Calculated properties

YHf2Zr in Pmm2 (+3.6% uniaxial strain along [001], other dimensions held) was studied in GGA-PBEsol, where its mean nearest-neighbor separation equals 3.163 Å, its smallest first-neighbour distance of hafnium equals 3.120 Å and its maximum distance from Hf to its first-shell neighbors equals 3.534 Å.
Within GGA-PBEsol, FeIrPtNi in P2/m (on the lattice of FeCoPtNi) is found to have a mean nearest-neighbor separation of 2.546 Å and a ⟨d⟩ from the Ir site to its 12 NNs of 2.575 Å.
trigonal In3NPAs in P3m1, No. 156 (+1.5% uniaxial strain along [0001], other dimensions held) was studied in GGA-PBE, where its mean nearest-neighbor separation equals 2.407 Å, its smallest first-neighbour distance of nitrogen equals 2.185 Å and its maximum distance from N to its first-shell neighbors equals 2.404 Å.
Mg2Si in Fm-3m (on the lattice of Mg2Ge) was studied in GGA-PBEsol, where its mean nearest-neighbor separation equals 2.754 Å and its ⟨d⟩ from the Si site to its 8 NNs equals 2.754 Å.
Within GGA-PBEsol, monoclinic Bi4NO4Br in C2/m, No. 12 (on the lattice of Bi4NO4I) is found to have a mean nearest-neighbor separation of 2.318 Å and a ⟨d⟩ from the Br site to its 8 NNs of 3.255 Å.
Within GGA-PBE, tetragonal HfZr2VN4 in P4mm, No. 99 (+2% biaxial strain in the (001) plane, other dimensions held) is found to have a mean nearest-neighbor separation of 2.184 Å, a smallest first-neighbour distance of zirconium of 2.155 Å and a maximum distance from Zr to its first-shell neighbors of 2.384 Å.
wurtzite-derived zinc silicon nitride (+2% biaxial strain in the (010) plane, other dimensions held) was studied in GGA-PBE, where its mean nearest-neighbor separation equals 1.846 Å, its smallest first-neighbour distance of nitrogen equals 1.763 Å and its maximum distance from N to its first-shell neighbors equals 1.784 Å.
Within GGA-PBE, HfMoO5 in I4mm (on the lattice of WMoO5) is found to have a mean nearest-neighbor separation of 1.827 Å and a ⟨d⟩ from the Hf site to its 5 NNs of 1.969 Å.
Within GGA-PBEsol, rhombohedral Rh5PtB6 in R32, No. 155 (+1% biaxial strain in the (0001) plane, other dimensions held) is found to have a mean nearest-neighbor separation of 2.091 Å, a smallest first-neighbour distance of rhodium of 2.199 Å and a maximum distance from Rh to its first-shell neighbors of 2.237 Å.
tetragonal bismuth oxysulphide (Bi2O2S) in I4/mmm, No. 139 (on the lattice of Bi2O2Se) was studied in GGA-PBE, where its mean nearest-neighbor separation equals 2.543 Å and its ⟨d⟩ from the S site to its 20 NNs equals 3.579 Å.
InAl6Sb7 in R3m (on the lattice of InGa6Sb7) was studied in GGA-PBE, where its mean nearest-neighbor separation equals 2.702 Å and its ⟨d⟩ from the Al site to its 4 NNs equals 2.706 Å.
Within PBE+D3(BJ), VSTe in P-3m1 (on the lattice of MoSTe) is found to have a mean nearest-neighbor separation of 2.454 Å and a ⟨d⟩ from the V site to its 6 NNs of 2.515 Å.
Within GGA-PBEsol, an isolated sheet of BiSbS3 is found to have a mean nearest-neighbor separation of 2.724 Å, a thickness d from the bottommost to the topmost atom of 6.534 Å, a length of lattice vector a of 3.925 Å and a S-site bond distance averaged over the first neighbor shell of 2.798 Å.
Within GGA-PBEsol, trigonal Al3PAs2 in P3m1, No. 156 (on the lattice of Ga3PAs2) is found to have a mean nearest-neighbor separation of 2.402 Å and a ⟨d⟩ from the Al site to its 4 NNs of 2.419 Å.
tetragonal Cs2PbCdCl6 in P4/mmm, No. 123 (+1% biaxial strain in the (001) plane, other dimensions held) was studied in GGA-PBEsol, where its mean nearest-neighbor separation equals 2.873 Å, its smallest first-neighbour distance of chlorine equals 2.502 Å and its maximum distance from Cl to its first-shell neighbors equals 2.764 Å.
Within r²SCAN, orthorhombic In2Ga2AsSb3 in Pmm2, No. 25 (on the lattice of In2Al2AsSb3) is found to have a mean nearest-neighbor separation of 2.659 Å and a ⟨d⟩ from the Ga site to its 4 NNs of 2.643 Å.
GdCuSn in P63mc (+2% uniaxial strain along [1-100], other dimensions held) was studied in GGA-PBE, where its mean nearest-neighbor separation equals 2.817 Å, its smallest first-neighbour distance of copper equals 2.733 Å and its maximum distance from Cu to its first-shell neighbors equals 3.058 Å.
La2AlAs3 in P-6m2 (on the lattice of Y2AlAs3) was studied in GGA-PBEsol, where its mean nearest-neighbor separation equals 2.782 Å and its ⟨d⟩ from the La site to its 6 NNs equals 2.920 Å.
Within GGA-PBE, trigonal GaAl5N4As2 in P3m1, No. 156 (+3% biaxial strain in the (0001) plane, other dimensions held) is found to have a mean nearest-neighbor separation of 2.031 Å, a smallest first-neighbour distance of arsenic of 2.354 Å and a maximum distance from As to its first-shell neighbors of 2.535 Å.
α-Ti in P63/mmc (+1.5% biaxial strain in the (0001) plane, other dimensions held) was studied in GGA-PBE, where its mean nearest-neighbor separation equals 2.893 Å, its smallest first-neighbour distance of titanium equals 2.893 Å and its maximum distance from Ti to its first-shell neighbors equals 2.983 Å.
orthorhombic ZrTaGe2 in Pmm2, No. 25 (-2.4% uniaxial strain along [010], other dimensions held) was studied in GGA-PBEsol, where its mean nearest-neighbor separation equals 2.734 Å, its smallest first-neighbour distance of tantalum equals 2.709 Å and its maximum distance from Ta to its first-shell neighbors equals 3.096 Å.
Within GGA-PBEsol, cubic BaPtP in P213, No. 198 (+3% uniaxial strain along [111], other dimensions held) is found to have a mean nearest-neighbor separation of 2.625 Å, a smallest first-neighbour distance of phosphorus of 2.366 Å and a maximum distance from P to its first-shell neighbors of 2.386 Å.
Within GGA-PBEsol, delta-TiCu in P4/mmm, No. 123 (+3.6% uniaxial strain along [100], other dimensions held) is found to have a mean nearest-neighbor separation of 2.688 Å, a smallest first-neighbour distance of titanium of 2.688 Å and a maximum distance from Ti to its first-shell neighbors of 2.785 Å.
orthorhombic Pb2TiSnO6 in Pmm2, No. 25 (on the lattice of Pb2ZrSnO6) was studied in GGA-PBEsol, where its mean nearest-neighbor separation equals 2.065 Å and its ⟨d⟩ from the Ti site to its 6 NNs equals 2.043 Å.
orthorhombic plumbous oxide (PbO) in Cmc21, No. 36 (on the lattice of SnO) was studied in rev-vdW-DF2, where its mean nearest-neighbor separation equals 2.271 Å and its ⟨d⟩ from the Pb site to its 4 NNs equals 2.362 Å.
monoclinic Hf2GeSiO8 in Pm, No. 6 (+3% shear strain between [001] and [010]) was studied in GGA-PBEsol, where its mean nearest-neighbor separation equals 1.895 Å, its smallest first-neighbour distance of germanium equals 1.886 Å and its maximum distance from Ge to its first-shell neighbors equals 1.994 Å.
Within DFT-LDA, Ga2PAs in Pm (+2.4% biaxial strain in the (010) plane, other dimensions held) is found to have a mean nearest-neighbor separation of 2.403 Å, a smallest first-neighbour distance of phosphorus of 2.382 Å and a maximum distance from P to its first-shell neighbors of 2.423 Å.
SnSi3O8 in P2/m (on the lattice of GeSi3O8) was studied in GGA-PBEsol, where its mean nearest-neighbor separation equals 1.767 Å and its ⟨d⟩ from the Sn site to its 6 NNs equals 1.973 Å.
Within r²SCAN, orthorhombic Sn2GeSi7 in Imm2, No. 44 (+3% shear strain between [001] and [100]) is found to have a mean nearest-neighbor separation of 2.417 Å, a smallest first-neighbour distance of silicon of 2.372 Å and a maximum distance from Si to its first-shell neighbors of 2.571 Å.
Within GGA-PBE, rhombohedral ZrCoGe2Si2 in R3m, No. 160 (on the lattice of TiCoGe2Si2) is found to have a mean nearest-neighbor separation of 2.358 Å and a ⟨d⟩ from the Zr site to its 8 NNs of 2.772 Å.
An isolated sheet of Nb2S3Se was studied in GGA-PBEsol, where its mean nearest-neighbor separation equals 2.477 Å, its thickness d from the bottommost to the topmost atom equals 3.278 Å, its length of lattice vector a equals 3.332 Å, its b equals 5.771 Å and its ⟨d⟩ from the Nb site to its 6 NNs equals 2.492 Å.
orthorhombic Ba2SrZr3O9 in Pmm2, No. 25 (on the lattice of Ba2SrTi3O9) was studied in GGA-PBE, where its mean nearest-neighbor separation equals 2.141 Å and its ⟨d⟩ from the Zr site to its 5 NNs equals 1.997 Å.